{"formula": "CaAs2O6", "sg": "P-31m", "xc": "r²SCAN+rVV10", "interband spacing to the next-higher band at the electron band edge [eV]": 1.70, "smallest energy separation to the next band among states near the valence band maximum [eV]": 0.02, "smallest principal effective mass of holes [m0]": 3.51, "largest principal effective mass of holes [m0]": 8.13, "energy separation between the VBM and the opposite-spin valence band edge [eV]": 0.00, "splitting between the top two valence bands at the VBM [eV]": 0.22}
{"formula": "NbBiO4", "sg": "No. 52", "xc": "r²SCAN+rVV10", "interband spacing to the next-higher band at the electron band edge [eV]": 0.29, "smallest energy separation to the next band among states near the valence band maximum [eV]": 0.00, "smallest principal effective mass of holes [m0]": 2.79, "largest principal effective mass of holes [m0]": 5.77, "energy separation between the VBM and the opposite-spin valence band edge [eV]": 0.00, "splitting between the top two valence bands at the VBM [eV]": 0.13}
{"formula": "cubic BaSnO3", "sg": "Pm-3m", "xc": "r2SCAN meta-GGA", "interband spacing to the next-higher band at the electron band edge [eV]": 3.98, "smallest energy separation to the next band among states near the valence band maximum [eV]": 0.00, "smallest principal effective mass of holes [m0]": 1.94, "largest principal effective mass of holes [m0]": 1.94, "energy separation between the VBM and the opposite-spin valence band edge [eV]": 0.00, "splitting between the top two valence bands at the VBM [eV]": 0.00}
{"formula": "RuPrBa2O6", "sg": "No. 12", "xc": "r²SCAN+rVV10", "interband spacing to the next-higher band at the electron band edge [eV]": 0.63, "smallest energy separation to the next band among states near the valence band maximum [eV]": 0.18, "smallest principal effective mass of holes [m0]": 2.48, "largest principal effective mass of holes [m0]": 4.99, "energy separation between the VBM and the opposite-spin valence band edge [eV]": 0.00, "splitting between the top two valence bands at the VBM [eV]": 0.65}
{"formula": "Mg2SrN2", "sg": "No. 164", "xc": "r2SCAN meta-GGA", "interband spacing to the next-higher band at the electron band edge [eV]": 2.22, "smallest energy separation to the next band among states near the valence band maximum [eV]": 0.00, "smallest principal effective mass of holes [m0]": 1.25, "largest principal effective mass of holes [m0]": 1.35, "energy separation between the VBM and the opposite-spin valence band edge [eV]": 0.00, "splitting between the top two valence bands at the VBM [eV]": 0.01}
{"formula": "BiGdSe3", "sg": "No. 160", "xc": "r²SCAN+rVV10", "interband spacing to the next-higher band at the electron band edge [eV]": 0.94, "smallest energy separation to the next band among states near the valence band maximum [eV]": 0.35, "smallest principal effective mass of holes [m0]": 0.65, "largest principal effective mass of holes [m0]": 1.10, "energy separation between the VBM and the opposite-spin valence band edge [eV]": 0.08, "splitting between the top two valence bands at the VBM [eV]": 0.43}
{"formula": "CsBiSiS4", "sg": "P21/c", "xc": "r2SCAN meta-GGA", "interband spacing to the next-higher band at the electron band edge [eV]": 0.06, "smallest energy separation to the next band among states near the valence band maximum [eV]": 0.00, "smallest principal effective mass of holes [m0]": 2.81, "largest principal effective mass of holes [m0]": 26.01, "energy separation between the VBM and the opposite-spin valence band edge [eV]": 0.00, "splitting between the top two valence bands at the VBM [eV]": 0.08}
{"formula": "chalcopyrite AgGaS2", "sg": "I-42d", "xc": "r2SCAN meta-GGA", "interband spacing to the next-higher band at the electron band edge [eV]": 1.56, "smallest energy separation to the next band among states near the valence band maximum [eV]": 0.22, "smallest principal effective mass of holes [m0]": 0.71, "largest principal effective mass of holes [m0]": 1.30, "energy separation between the VBM and the opposite-spin valence band edge [eV]": 0.00, "splitting between the top two valence bands at the VBM [eV]": 0.28}
{"formula": "BiKP2S6", "sg": "No. 4", "xc": "r2SCAN meta-GGA", "interband spacing to the next-higher band at the electron band edge [eV]": 0.40, "smallest energy separation to the next band among states near the valence band maximum [eV]": 0.06, "smallest principal effective mass of holes [m0]": 1.20, "largest principal effective mass of holes [m0]": 5.20, "energy separation between the VBM and the opposite-spin valence band edge [eV]": 0.00, "splitting between the top two valence bands at the VBM [eV]": 0.21}
{"formula": "Bi2O5Te", "sg": "No. 39", "xc": "r2SCAN meta-GGA", "interband spacing to the next-higher band at the electron band edge [eV]": 0.91, "smallest energy separation to the next band among states near the valence band maximum [eV]": 0.19, "smallest principal effective mass of holes [m0]": 1.39, "largest principal effective mass of holes [m0]": 4.65, "energy separation between the VBM and the opposite-spin valence band edge [eV]": 0.00, "splitting between the top two valence bands at the VBM [eV]": 0.29}
{"formula": "CsK2Sc(PO4)2", "sg": "P-3m1", "xc": "r²SCAN+rVV10", "interband spacing to the next-higher band at the electron band edge [eV]": 0.31, "smallest energy separation to the next band among states near the valence band maximum [eV]": 0.00, "smallest principal effective mass of holes [m0]": 2.73, "largest principal effective mass of holes [m0]": 4.79, "energy separation between the VBM and the opposite-spin valence band edge [eV]": 0.00, "splitting between the top two valence bands at the VBM [eV]": 0.00}
{"formula": "WMg3N4", "sg": "No. 31", "xc": "r2SCAN meta-GGA", "interband spacing to the next-higher band at the electron band edge [eV]": 0.00, "smallest energy separation to the next band among states near the valence band maximum [eV]": 0.00, "smallest principal effective mass of holes [m0]": 1.70, "largest principal effective mass of holes [m0]": 2.90, "energy separation between the VBM and the opposite-spin valence band edge [eV]": 0.00, "splitting between the top two valence bands at the VBM [eV]": 0.29}
{"formula": "CdGeO3 ilmenite", "sg": "R-3", "xc": "r2SCAN meta-GGA", "interband spacing to the next-higher band at the electron band edge [eV]": 4.30, "smallest energy separation to the next band among states near the valence band maximum [eV]": 0.00, "smallest principal effective mass of holes [m0]": 2.33, "largest principal effective mass of holes [m0]": 3.56, "energy separation between the VBM and the opposite-spin valence band edge [eV]": 0.00, "splitting between the top two valence bands at the VBM [eV]": 0.36}
{"formula": "2H-CuYO2", "sg": "No. 194", "xc": "r2SCAN meta-GGA", "interband spacing to the next-higher band at the electron band edge [eV]": 0.81, "smallest energy separation to the next band among states near the valence band maximum [eV]": 0.00, "smallest principal effective mass of holes [m0]": 2.62, "largest principal effective mass of holes [m0]": 11.68, "energy separation between the VBM and the opposite-spin valence band edge [eV]": 0.00, "splitting between the top two valence bands at the VBM [eV]": 0.00}
{"formula": "LiScS2", "sg": "R-3m", "xc": "r²SCAN+rVV10", "interband spacing to the next-higher band at the electron band edge [eV]": 2.13, "smallest energy separation to the next band among states near the valence band maximum [eV]": 0.00, "smallest principal effective mass of holes [m0]": 0.66, "largest principal effective mass of holes [m0]": 1.17, "energy separation between the VBM and the opposite-spin valence band edge [eV]": 0.00, "splitting between the top two valence bands at the VBM [eV]": 0.00}
{"formula": "Al2Sr3O6", "sg": "No. 139", "xc": "r²SCAN+rVV10", "interband spacing to the next-higher band at the electron band edge [eV]": 1.77, "smallest energy separation to the next band among states near the valence band maximum [eV]": 0.07, "smallest principal effective mass of holes [m0]": 0.76, "energy separation between the VBM and the opposite-spin valence band edge [eV]": 0.00, "splitting between the top two valence bands at the VBM [eV]": 0.11}
{"formula": "half-Heusler BiNiSc", "xc": "r²SCAN+rVV10", "interband spacing to the next-higher band at the electron band edge [eV]": 1.54, "smallest energy separation to the next band among states near the valence band maximum [eV]": 0.00, "smallest principal effective mass of holes [m0]": 0.38, "largest principal effective mass of holes [m0]": 0.38, "energy separation between the VBM and the opposite-spin valence band edge [eV]": 0.00, "splitting between the top two valence bands at the VBM [eV]": 0.00}
{"formula": "Sc4C3", "sg": "No. 220", "xc": "r2SCAN meta-GGA", "interband spacing to the next-higher band at the electron band edge [eV]": 0.00, "smallest energy separation to the next band among states near the valence band maximum [eV]": 0.00, "smallest principal effective mass of holes [m0]": 0.21, "largest principal effective mass of holes [m0]": 0.21, "energy separation between the VBM and the opposite-spin valence band edge [eV]": 0.00, "splitting between the top two valence bands at the VBM [eV]": 0.00}
{"formula": "argyrodite-type Ag7AsS6", "xc": "r2SCAN meta-GGA", "interband spacing to the next-higher band at the electron band edge [eV]": 0.62, "smallest energy separation to the next band among states near the valence band maximum [eV]": 0.00, "smallest principal effective mass of holes [m0]": 4.31, "largest principal effective mass of holes [m0]": 4.31, "energy separation between the VBM and the opposite-spin valence band edge [eV]": 0.00, "splitting between the top two valence bands at the VBM [eV]": 0.00}
{"formula": "HfTeO5", "sg": "No. 14", "xc": "r2SCAN meta-GGA", "interband spacing to the next-higher band at the electron band edge [eV]": 0.11, "smallest energy separation to the next band among states near the valence band maximum [eV]": 0.00, "smallest principal effective mass of holes [m0]": 1.59, "largest principal effective mass of holes [m0]": 19.95, "energy separation between the VBM and the opposite-spin valence band edge [eV]": 0.00, "splitting between the top two valence bands at the VBM [eV]": 0.19}
{"formula": "Sr3WO6", "sg": "R-3", "xc": "r²SCAN+rVV10", "interband spacing to the next-higher band at the electron band edge [eV]": 0.26, "smallest energy separation to the next band among states near the valence band maximum [eV]": 0.00, "smallest principal effective mass of holes [m0]": 5.16, "largest principal effective mass of holes [m0]": 7.07, "energy separation between the VBM and the opposite-spin valence band edge [eV]": 0.00, "splitting between the top two valence bands at the VBM [eV]": 0.09}
{"formula": "NaScP2S6", "sg": "P-31c", "xc": "r2SCAN meta-GGA", "interband spacing to the next-higher band at the electron band edge [eV]": 0.06, "smallest energy separation to the next band among states near the valence band maximum [eV]": 0.00, "smallest principal effective mass of holes [m0]": 1.84, "largest principal effective mass of holes [m0]": 4.47, "energy separation between the VBM and the opposite-spin valence band edge [eV]": 0.00, "splitting between the top two valence bands at the VBM [eV]": 0.10}
{"formula": "CdGeAsP", "sg": "No. 24", "xc": "r²SCAN+rVV10", "interband spacing to the next-higher band at the electron band edge [eV]": 0.78, "smallest energy separation to the next band among states near the valence band maximum [eV]": 0.11, "smallest principal effective mass of holes [m0]": 0.18, "largest principal effective mass of holes [m0]": 0.45, "energy separation between the VBM and the opposite-spin valence band edge [eV]": 0.00, "splitting between the top two valence bands at the VBM [eV]": 0.18}
{"formula": "VCu2KS4", "sg": "No. 40", "xc": "r2SCAN meta-GGA", "interband spacing to the next-higher band at the electron band edge [eV]": 0.08, "smallest energy separation to the next band among states near the valence band maximum [eV]": 0.00, "smallest principal effective mass of holes [m0]": 1.29, "largest principal effective mass of holes [m0]": 3.51, "energy separation between the VBM and the opposite-spin valence band edge [eV]": 0.00, "splitting between the top two valence bands at the VBM [eV]": 0.12}